When the recoil ejection of Mo from the surface of initially bare Mo(110), then modified (added Cl: 4.8 per nm²) (kick along the outward normal to the Mo atom, which has 10 Mo-Mo and 2 Mo-Cl bonds to the surface and lies 1.82 Å below the highest atom, 0.84 nm² cell at 0 K, one trajectory after a recoil of 9.989 eV) is calculated with r²SCAN molecular dynamics, the force on Mo at 143.76 fs (positive back toward the surface) is 0.89 eV/Å, the force on Mo at 192.88 fs (positive back toward the surface) is 0.51 eV/Å and the force on Mo at 255.4 fs (positive back toward the surface) is 0.27 eV/Å.